Task: estimate the DD-RSH-CAM result for an Al$_{\mathrm{Zn}}$ center in zinc-blende ZnS (F-43m, #216).
Answer: nearest-neighbour distance d$_{NN}$ of Al (neighbour: S), charge +1 2.26 Å and Al off-site displacement, q = +1 0.01 Å

Task: estimate the rev-vdW-DF2 result for the band of the Ge-O stretch of OH bonded to Ge (mixed with the motion of the slab's own bonds; the lower in wavenumber of 2 such; one mode per cell) at the reacting site after the step Ge-O-H* + Hf(NMe2)4 → Ge-O-Hf(NMe2)3* + HNMe2 (earlier: GeCl4 binds at O-H and loses Cl as HCl, then H2O replaces the grafted group's Cl with OH, releasing HCl (three times)) on α-cristobalite SiO2(101) with 4.9 single silanols per nm² (1.6 nm² cell) (remark: not checked against measurements; the product may have lower forms; less sure, as it couples to atoms that were held).
Answer: absolute IR intensity A per cell (E-field perpendicular to the surface) 0.9 km/mol

Q: What does RPBE on r2SCAN geometries give for In migration by the vacancy mechanism in Ni2Al3 (P-3m1) (on Al's site, paired with a vacancy of Al) (remark: the same calculation in r2SCAN missed its lab check; an upper bound)?
A: The activation energy for diffusion with a frozen-in vacancy concentration is 0.63 eV.

Task: estimate the G0W0@ωB97X-D3(BJ)//ωB97X-D3(BJ) result for gaseous SiCl2(SH) (name: dichloro(sulfanyl)silicon) (remark: not checked against measurements).
Answer: ionisation energy of occupied level 1, counted from the highest, degenerate levels grouped 8.9 eV, ionisation energy of occupied level 2, counted from the highest, degenerate levels grouped 10.6 eV, ionisation energy of occupied level 3, counted from the highest, degenerate levels grouped 10.8 eV, ionisation energy of occupied level 4, counted from the highest, degenerate levels grouped 12.1 eV, ionisation energy of occupied level 5, counted from the highest, degenerate levels grouped 12.4 eV and ionisation energy of occupied level 6, counted from the highest, degenerate levels grouped 13.1 eV

Q: What does RPBE give for the (As$_{\mathrm{Ge}}$–S$_{\mathrm{Ge}}$) defect complex in Ge (at the measured lattice, charge +1, C3v symmetry, local vibrational mode: the only one, 2-fold degenerate)?
A: The vibrational wavenumber in the harmonic approximation using a cell with 64 sites and a single k point is 301 cm-1.

Q: What does r2SCAN+rVV10 give for a shorted capacitor of polar (Pca21) Hf0.5Zr0.5O2 (001) between W(110) electrodes (8 cation planes thick, ordered alloy, bcc W strained to fit the film, abrupt single-domain model, polarization counted from cubic fluorite, with Sc in place of all the outermost cations and 1/2 O removed for each outermost cation at its top interface, polarized away from the top interface) (remark: not checked against measurements)?
A: The Δ(E$_{CBM}$ − E$_{F}$) at the top interface relative to the stoichiometric termination is 0.84 eV.

Q: What does GGA-PBEsol give for Pr-doped m-Hf$_{0.5}$Zr$_{0.5}$O$_{2}$ (P21/c), 6.25 cat% Pr, with 1.56% compensating O vacancies (stress-free, one quasi-random Hf15Zr15Pr2O63 cell)?
A: The orientationally averaged static dielectric constant, clamped cell is 19.6, the lowest principal static dielectric constant at constant strain is 16.3, the intermediate principal static κ at fixed strain is 20.4 and the largest principal static relative permittivity ε^S is 22.2.

Q: What does LAK on r2SCAN geometries give for an O atom (bonded to 3 In and 1 Ga; 2.97 Å from the defect) at interstitial H (charge -1; as a hydroxyl; nearest metals In at 2.4 Å, Ga at 2.6 Å, In at 2.6 Å, In at 2.7 Å and In at 2.8 Å) in amorphous In-Ga-O with In:Ga = 3:1 (remark: such values missed their lab check; a learned potential made the glass; it may ionize in a larger cell; metals trap two of the electrons, and in HSE06 such forms are almost never as stable as charge +1)?
A: The nuclear quadrupole coupling constant C_Q of ¹⁷O is -2.48 MHz.